| formula | symmetry | case | theory | remark | result |
|---|---|---|---|---|---|
| AlCd₄GaMg₂ | C2/m, monoclinic | superlattice period 2 + 2 | DFT-PBEsol | doubtful: differences from other cells or methods may come from unequal k-meshes, smearings or other settings | mean nearest-neighbor separation 2.889 Å; lattice constant a 10.95 Å; unit cell dimension b 3.224 Å; unit-cell edge length c 18.19 Å; mean nearest-neighbour (NN) distance of gallium for a coordination number of 11 2.967 Å; mean nearest-neighbour (NN) distance of aluminum for a coordination number of 11 2.966 Å |
| B₃NbTa | Amm2, orthorhombic | superlattice period 1 + 1 | DFT-PBEsol | - | density of states within about 0.4 eV of the Fermi energy 0.268 states/eV per atom |
| AgAuBaCuPt₂ | Pma2, orthorhombic | superlattice period 2 + 2 | r2SCAN+rVV10 | - | formation energy per atom -0.4 eV/atom |
| Ag₂AlGaO₄ | P-6m2, hexagonal | superlattice period 2 + 2 | PBEsol+D3 | - | formation energy per atom -1.8 eV/atom |